Simulation summary

ZnTiF<sub>6</sub> (space group R-3, no. 148); r2SCAN; a-axis length: 5.097 Å; lattice parameter c: 13.57 Å; calculated density: 3.708 g/cm3; mean nearest-neighbour distance: 1.895 Å
Ho<sub>3</sub>Cr<sub>3</sub>Ga (space group Cmcm, no. 63); PBE; a-axis length: 4.596 Å; lattice constant b: 10.47 Å; lattice parameter c: 12.46 Å
ordered GeS<sub>0.2</sub>Te<sub>0.8</sub> (space group R-3m, no. 166); r2SCAN; a-axis length: 4.147 Å; lattice parameter c: 50.51 Å; calculated density: 5.998 g/cm3; mean nearest-neighbour distance: 2.910 Å
YCuO<sub>3</sub> (space group R-3c, no. 167); r2SCAN; a-axis length: 5.417 Å; lattice parameter c: 12.53 Å; calculated density: 6.274 g/cm3; mean nearest-neighbour distance: 1.998 Å; minimum first-shell distance around O: 1.937 Å; distance from O to its farthest first-shell neighbor: 1.937 Å
coesite (SiO<sub>2</sub>), biaxial ε<sub>∥</sub> = +1.6%, (010) plane; HSE06; a-axis length: 7.308 Å; lattice constant b: 12.32 Å; lattice parameter c: 7.293 Å; calculated density: 2.805 g/cm3; mean nearest-neighbour distance: 1.616 Å; minimum first-shell distance around Si: 1.608 Å [measured: SiO2 (coesite, C2/c): a = 7.143, c = 12.36 Å (296 K, monoclinic setting with gamma = 120 deg, X-ray diffraction, on the paper's own axes); unstrained SiO2 (α tridymite, C2/c): density = 2270 kg/m³]
LaFCl<sub>2</sub> (space group R3m, no. 160); HSE06+D3; a-axis length: 4.160 Å; lattice parameter c: 19.61 Å; calculated density: 3.878 g/cm3; mean nearest-neighbour distance: 2.692 Å; minimum first-shell distance around La: 2.402 Å; distance from La to its farthest first-shell neighbor: 2.402 Å
WInO<sub>4</sub> (space group Cmmm, no. 65), -1% [010] uniaxial strain; r2SCAN; a-axis length: 6.775 Å; lattice constant b: 6.937 Å; lattice parameter c: 3.078 Å; calculated density: 8.326 g/cm3; mean nearest-neighbour distance: 1.983 Å; minimum first-shell distance around W: 1.897 Å
AuAl (space group P21/m), +0.5% uniaxial strain along [001]; r2SCAN; a-axis length: 6.370 Å; lattice constant b: 3.323 Å; lattice parameter c: 6.472 Å; calculated density: 10.87 g/cm3; mean nearest-neighbour distance: 2.602 Å; minimum first-shell distance around Au: 2.591 Å [measured: unstrained AuAl (distorted MnP (B31) type, P21/m): density = 11 g/cm³ (X-ray density, Guinier X-ray diffraction)]
ordered Al<sub>0.5</sub>Ga<sub>0.5</sub> (space group R-3m, no. 166), biaxial ε<sub>∥</sub> = -0.5%, (0001) plane; r2SCAN; a-axis length: 2.916 Å; distance from Ga to its farthest first-shell neighbor: 2.916 Å
Sc<sub>6</sub>S<sub>2</sub>OSe<sub>6</sub> (space group Imm2, no. 44); HSE06; a-axis length: 12.12 Å; lattice constant b: 12.67 Å; lattice parameter c: 6.269 Å; calculated density: 2.841 g/cm3; mean nearest-neighbour distance: 2.352 Å; minimum first-shell distance around Sc: 1.860 Å
CuCl<sub>2</sub>, nanosheet; r2SCAN; a-axis length: 3.304 Å; lattice constant b: 6.896 Å; mean nearest-neighbour distance: 2.279 Å; distance between the outermost atomic planes: 2.720 Å; minimum first-shell distance around Cl: 2.279 Å; distance from Cl to its farthest first-shell neighbor: 2.279 Å
Y2Fe17C3 (space group R-3m); PBE; a-axis length: 8.610 Å; lattice parameter c: 12.49 Å